{"compound": "monoclinic Al2S3", "space_group": "Cm, No. 8", "method": "PET-MAD-S 1.6+D3(BJ) (machine-learned potential)", "maximum zone-centre phonon frequency ω_max of the modelled cell [cm^-1]": 538.1}
{"compound": "KAg4NBr2", "space_group": "R-3m", "method": "PET-OMat-S (machine-learned potential)", "maximum zone-centre phonon frequency ω_max of the modelled cell [cm^-1]": 442.6}
{"compound": "monoclinic ordered BSi1.5Ge0.5P", "space_group": "C2, No. 5", "method": "DFT-HSE06", "maximum zone-centre phonon frequency ω_max of the modelled cell [cm^-1]": 775.7, "mixing energy relative to BSi2P and BGe2P in the I-42d structure [meV/atom]": 1.680}
{"compound": "orthorhombic BaO2", "space_group": "Immm, No. 71", "method": "DFT-PBEsol", "maximum zone-centre phonon frequency ω_max of the modelled cell [cm^-1]": 880.2}
{"compound": "monoclinic Bi2InTe2Se2Cl", "space_group": "Cm, No. 8", "method": "PET-MAD-S 1.6 (machine-learned potential)", "maximum zone-centre phonon frequency ω_max of the modelled cell [cm^-1]": 185.6}
{"compound": "orthorhombic ordered K0.75Rb0.25ClF", "space_group": "Amm2, No. 38", "method": "DFT-HSE06", "maximum zone-centre phonon frequency ω_max of the modelled cell [cm^-1]": 491.8, "mixing energy relative to RbClF and KClF in the I4/mmm structure [meV/atom]": 3.946}
{"compound": "cubic CsK3AuCl3", "space_group": "Pm-3m, No. 221", "method": "DFT-r2SCAN", "maximum zone-centre phonon frequency ω_max of the modelled cell [cm^-1]": 161.4, "mixing energy relative to K4AuCl3 and Cs4AuCl3 in the Pm-3m structure [meV/atom]": 30.74}
{"compound": "chalcopyrite AgInS2", "method": "PET-OMat-S (machine-learned potential)", "maximum zone-centre phonon frequency ω_max of the modelled cell [cm^-1]": 297.7}
{"compound": "monoclinic SrSbH", "space_group": "P2_1/m, No. 11", "method": "DFT-r2SCAN", "maximum zone-centre phonon frequency ω_max of the modelled cell [cm^-1]": 1713}
{"compound": "orthorhombic Ba3ZnO4", "space_group": "Cmmm, No. 65", "method": "MACE-MPA-0 (machine-learned potential)", "maximum zone-centre phonon frequency ω_max of the modelled cell [cm^-1]": 430.7}
{"compound": "orthorhombic SrCu2O3", "space_group": "Cmmm, No. 65", "system": "under an applied pressure of 5 GPa", "method": "SevenNet-l3i5 (machine-learned potential)", "maximum zone-centre phonon frequency ω_max of the modelled cell [cm^-1]": 613.2}
{"compound": "Ca3CdO4", "space_group": "Cmmm", "method": "DFT-r2SCAN", "maximum zone-centre phonon frequency ω_max of the modelled cell [cm^-1]": 481.7}
{"compound": "tetragonal ordered Hf0.5Zr0.5RuSb", "space_group": "P-4m2, No. 115", "method": "PET-MAD-S 1.6 (machine-learned potential)", "maximum zone-centre phonon frequency ω_max of the modelled cell [cm^-1]": 181.8, "mixing energy relative to HfRuSb and ZrRuSb in the F-43m structure [meV/atom]": 1.511}
{"compound": "SiSe2", "space_group": "P21/c", "method": "rVV10", "maximum zone-centre phonon frequency ω_max of the modelled cell [cm^-1]": 447.0}
{"compound": "tetragonal perovskite SnTiO3", "method": "DFT-r2SCAN", "maximum zone-centre phonon frequency ω_max of the modelled cell [cm^-1]": 858.6}
{"compound": "CdSnBr4", "space_group": "C2/m", "method": "r²SCAN+rVV10", "maximum zone-centre phonon frequency ω_max of the modelled cell [cm^-1]": 163.3}
{"compound": "orthorhombic SiSO", "space_group": "I2_12_12_1, No. 24", "method": "r²SCAN+D3(BJ)-ATM", "maximum zone-centre phonon frequency ω_max of the modelled cell [cm^-1]": 983.1}
{"compound": "orthorhombic FePb", "space_group": "Cmmm, No. 65", "method": "SevenNet-l3i5 (machine-learned potential)", "maximum zone-centre phonon frequency ω_max of the modelled cell [cm^-1]": 179.3}
{"compound": "triclinic InBi2AsTa4O16", "space_group": "P1, No. 1", "method": "DFT-r2SCAN", "maximum zone-centre phonon frequency ω_max of the modelled cell [cm^-1]": 912.7, "mixing energy relative to InBiTa2O8 and BiAsTa2O8 in the P-1 structure [meV/atom]": 9.428}
{"compound": "monoclinic Na2LiTaSSe3", "space_group": "Cm, No. 8", "method": "DFT-r2SCAN", "maximum zone-centre phonon frequency ω_max of the modelled cell [cm^-1]": 434.6, "mixing energy relative to Li3TaSSe3 and Na3TaSSe3 in the R3m structure [meV/atom]": -3.277}
{"compound": "cubic ScF3", "space_group": "Pm-3m, No. 221", "method": "PET-OMat-S (machine-learned potential)", "maximum zone-centre phonon frequency ω_max of the modelled cell [cm^-1]": 623.1}
{"compound": "InAl3As4", "space_group": "I-42m", "method": "PET-OMat-S (machine-learned potential)", "maximum zone-centre phonon frequency ω_max of the modelled cell [cm^-1]": 355.1}
{"compound": "monoclinic MgFe2O3", "space_group": "C2/m, No. 12", "method": "DFT-r2SCAN", "remark": "not the ground state; doubtful: the result may have an error that comes from the set-up or the analysis", "maximum zone-centre phonon frequency ω_max of the modelled cell [cm^-1]": 534.9}
{"compound": "monoclinic Al3NPAs", "space_group": "Cm, No. 8", "method": "DFT-PBEsol", "remark": "doubtful: it relaxed to a cell whose proportions differ from the given one's by over 8%", "maximum zone-centre phonon frequency ω_max of the modelled cell [cm^-1]": 652.3}
{"compound": "rhombohedral Rb3Sc2AlSb3H3", "space_group": "R3, No. 146", "method": "DFT-HSE06", "maximum zone-centre phonon frequency ω_max of the modelled cell [cm^-1]": 1602, "mixing energy relative to RbScSbH and RbAlSbH in the P3m1 structure [meV/atom]": 16.80}
{"compound": "NaCeS2", "space_group": "R-3m", "method": "DFT-PBEsol", "maximum zone-centre phonon frequency ω_max of the modelled cell [cm^-1]": 248.4, "largest single-site spin moment (m_max) [Bohr magnetons]": 0.884}
{"compound": "trigonal BaSr2CaTa2O9", "space_group": "P-3m1, No. 164", "method": "DFT-r2SCAN", "maximum zone-centre phonon frequency ω_max of the modelled cell [cm^-1]": 860.6}
{"compound": "cubic MgHfIrAl", "space_group": "F-43m, No. 216", "method": "PET-OMAD-S (machine-learned potential)", "maximum zone-centre phonon frequency ω_max of the modelled cell [cm^-1]": 357.7}
{"compound": "monoclinic ordered Zn0.5Cd1.5As2O7", "space_group": "C2, No. 5", "method": "DFT-HSE06", "maximum zone-centre phonon frequency ω_max of the modelled cell [cm^-1]": 967.5}
{"compound": "orthorhombic NaLi2Bi", "space_group": "Immm, No. 71", "method": "DFT-PBEsol", "remark": "doubtful: two programs disagree under PBEsol", "maximum zone-centre phonon frequency ω_max of the modelled cell [cm^-1]": 361.1}
{"compound": "orthorhombic ordered In0.25Al0.25Ga0.5P", "space_group": "Pmm2, No. 25", "method": "DFT-r2SCAN", "maximum zone-centre phonon frequency ω_max of the modelled cell [cm^-1]": 447.0, "mixing energy relative to InGa3P4 and InAl3P4 in the Pmm2 structure [meV/atom]": 3.458}
{"compound": "monoclinic B2AlInPAs3", "space_group": "Cm, No. 8", "method": "DFT (LDA)", "maximum zone-centre phonon frequency ω_max of the modelled cell [cm^-1]": 682.0}